DFT results

Calculations on Bi2Fe4O9 (Pbam) with revPBE+D3 (remark: D3 may have made this false; in its own antiferromagnetic order) yield a magnetic moment per atom of 0.00 Bohr magnetons per atom.

Calculations on fcc Ca (Fm-3m) with r2SCAN+rVV10 yield a magnetic moment per atom of 0.00 Bohr magnetons per atom.

With PBE0, we obtain for La4Cu6MnS10 (P-1) (remark: in its own antiferromagnetic order) a magnetic moment per atom of 0.00 Bohr magnetons per atom.

With optB88-vdW, we obtain for orthorhombic Rb$_2$CuCl$_4$ (Cmce, orthorhombic) a magnetic moment per atom of 0.14 Bohr magnetons per atom.

Calculations on hexagonal Gd$_5$Si$_3$ (P6$_3$/mcm, hexagonal) with HSE yield a magnetic moment per atom of 4.75 Bohr magnetons per atom.

Calculations on A15 Nb$_3$Pb (Pm-3n, cubic) with optB88-vdW yield a magnetic moment per atom of 0.00 Bohr magnetons per atom.

With PBE0, we obtain for VAu2 (Cmcm) (remark: in its own antiferromagnetic order) a magnetic moment per atom of 0.00 Bohr magnetons per atom.

Experiment gives Ni2MnGa (Fm-3m) a saturation moment per atom of 1.05 μB. Calculations on cubic Ni$_2$MnGa (Fm-3m, cubic) with OFR2 yield a magnetic moment per atom of 1.06 Bohr magnetons per atom.